We ran DFT (PBEsol) on CsInSe2 in #15 and found that its atomic volume is 37 A^3/atom.